DFT results

Within DFT-PBE, ordered ZrSi<sub>0.5</sub>Ge<sub>1.5</sub> in Cm (remark: doubtful: it includes the strain energy of another functional's geometry) is found to have an E<sub>mix</sub> (ref. ZrGe<sub>2</sub> and ZrSi<sub>2</sub>, both Cmcm) of 12.97 meV atom⁻¹.